Computed values

| compound | symmetry | system | functional | remark | result |
|---|---|---|---|---|---|
| 4H-SiC | P6₃mc | C-site Al, 2b site, CN = 4 (Si), d_avg = 1.88 Å | r²SCAN with HSE06 band edges | an unsure finite-size correction; the host's gap may be too narrow; this method missed its lab check | transition level above valence band (+4/+3) 0.43 eV; transition level below conduction band (+4/+3) 2.71 eV |
| beta-Si₃N₄ | - | Si-site Zn, energetically preferred configuration in each charge state | DFT-HSE06 | not checked against measurements | transition level above valence band (-1/-2) 1.49 eV; pressure coefficient of the transition level's height above the valence band (-1/-2) 2 meV/GPa; pressure coefficient of the transition level's depth below the conduction band (-1/-2) 12 meV/GPa |